Within r²SCAN+rVV10, rhombohedral Ag3Au3Sn10P12 (R3m, no. 160) is found to have a total magnetic moment per atom of 0.00 Bohr magnetons per atom.